DFT results

Formula & Symmetry & experiment & Method & Shear modulus [GPa] & Young's modulus [GPa] \\
\hline
zirconium tantalum carbide (ZrTa3C4) & I4/mmm & - & r2SCAN meta-GGA & 220 & 535 \\
VPt8 & I4/mmm & - & r2SCAN meta-GGA & 89 & 239 \\
PtGeTe & P2_13 & - & r2SCAN meta-GGA & 74 & 185 \\
scandium sulfide (Sc5S7) & C2/m & - & r2SCAN+rVV10 & 49 & 126 \\
MnIr2 & Cm & - & r2SCAN meta-GGA & 136 & 347 \\
yttrium iron antimonide (Y6FeSb2) & P-62m & - & r2SCAN+rVV10 & 33 & 84 \\
TiFeAs & P-62m & - & r2SCAN meta-GGA & 87 & 219 \\
Ca4IrO6 & R-3c & - & r2SCAN meta-GGA & 47 & 125 \\
rubidium cadmium scandium telluride (RbCdScTe3) & Cmcm & - & r2SCAN+rVV10 & 15 & 38 \\
Zr4CN3 & R-3m & - & r2SCAN meta-GGA & 166 & 408 \\
Gd-Mg-Ni compound Gd2MgNi2 & P4/mbm & - & r2SCAN meta-GGA & 28 & 74 \\
Ho4AsS3 & Pm-3m & - & r2SCAN meta-GGA & 58 & 147 \\
CaZn3O4 & Cm & - & r2SCAN meta-GGA & 26 & 74 \\
LiEuSn & Pnma & - & r2SCAN meta-GGA & 23 & 56 \\
Sc4SbTe4 & C2/m & - & r2SCAN meta-GGA & 33 & 81 \\
Sc6SbSe5 & C2/m & - & r2SCAN meta-GGA & 45 & 114 \\
NiAs-type TiSb & P6_3/mmc & - & DFT-LDA & 51 & 132 \\
Ti2CuSb3 & P-4m2 & - & r2SCAN+rVV10 & 56 & 143 \\
β-Ca2SiO4 & - & Ca2SiO4 (phase not stated): Young's modulus = 140 GPa & r2SCAN meta-GGA & 56 & 144 \\
Hf5Sb3N & P63/mcm & - & r2SCAN meta-GGA & 60 & 157 \\
titanium lead nitride (Ti3PbN) & Cmcm & - & r2SCAN meta-GGA & 54 & 142 \\
SiS & Cmcm & - & r2SCAN meta-GGA & 16 & 40 \\
thulium rhodium silicide (TmRh6Si4) & P-6m2 & - & r2SCAN meta-GGA & 98 & 256 \\
cadmium zinc oxide (CdZn2O3) & Imm2 & - & r2SCAN meta-GGA & 31 & 85 \\
ordered PdIn0.5Al0.5 & P4/mmm & - & r2SCAN meta-GGA & 47 & 128 \\
ordered Mg0.75Zn0.25S & P-43m & - & r2SCAN+rVV10 & 23 & 62 \\
Y4As3S & I4/mmm & - & r2SCAN+rVV10 & 61 & 150 \\
π-Al9FeMg3Si5 & - & - & r2SCAN meta-GGA & 55 & 137 \\
potassium copper tantalum selenide (KCu2TaSe4) & Ama2 & - & r2SCAN meta-GGA & 10 & 26 \\
lithium manganese titanium oxide (Li3Mn3Ti2O10) & P-1 & - & r2SCAN+U & 54 & 134 \\
Sr-Ca-Pt compound SrCaPt & P2_1/c & - & r2SCAN meta-GGA & 16 & 40 \\
Zr-Au-In compound ZrAuIn & F-43m & - & r2SCAN meta-GGA & 56 & 145 \\